Computed values

orthorhombic Ba$_2$O$_6$ScTa (Pmm2) was studied in PBEsol (remark: doubtful), where its electron band mass equals 0.61 mₑ.
trigonal Al$_3$Ga$_2$InN$_6$ (P3m1) (+2.25% [1$\bar{1}$00]/[0001] shear strain) was studied in PBEsol, where its electron band mass equals 0.25 mₑ.
Within PBEsol, monoclinic Ag$_2$BiO$_3$ (Pc) (+2.25% [100]/[010] shear strain) (remark: doubtful: it relaxed to a cell whose proportions differ from the given one's by over 8%) is found to have an electron band mass of 1.63 mₑ.
Within rSCAN, orthorhombic KO$_4$SrV (Pnma) (biaxial ε$_∥$ = -3%, (100) plane) (remark: doubtful) is found to have an electron band mass of 4.65 mₑ.
Within optB88-vdW, hexagonal GaInS$_2$ (P$\bar{6}$m2) is found to have an electron band mass of 0.14 mₑ.
orthorhombic O$_9$Pb$_3$TiZr$_2$ (Amm2) (under 6 GPa) was studied in PBE (remark: doubtful), where its electron band mass equals 1.71 mₑ.
Within PBEsol, rhombohedral InO$_4$ScZn (R3m) (-1.5% [1$\bar{1}$00] uniaxial strain) is found to have an electron band mass of 0.26 mₑ.
Within PBEsol, trigonal Al$_3$Ga$_2$N$_6$Y (P3m1) is found to have an electron band mass of 0.45 mₑ.
Within PBE, hexagonal Cl$_2$IIn$_3$ (P$\bar{6}$m2) is found to have an electron band mass of 0.21 mₑ.
An atomically thin sheet of In$_2$SeTe was studied in LDA, where its electron band mass equals 0.37 mₑ.
sulvanite-type Cu$_3$Se$_4$Ta (+2.4% [111] uniaxial strain, lateral dimensions fixed) was studied in r²SCAN+D3(BJ), where its electron band mass equals 1.05 mₑ.
tetragonal O$_6$SnSr$_2$Zr (P4/mbm) was studied in TPSS, where its electron band mass equals 0.37 mₑ.
Within MS2, LiCuIn2Se4 (I-4) (-0.5% biaxial strain in the (001) plane) is found to have an electron band mass of 0.12 mₑ.
trigonal PtS$_4$Sn (P$\bar{3}$m1) was studied in PBE+D3(BJ), where its electron band mass equals 0.41 mₑ.
Within PBEsol, Pb2HfZrO6 (P4/mmm) (remark: doubtful) is found to have an electron band mass of 0.26 mₑ.
Within r2SCAN, orthorhombic HfO$_8$Zr$_3$ (Pmmm) (constrained to the HfTi$_3$O$_8$ lattice) (remark: doubtful) is found to have an electron band mass of 0.72 mₑ.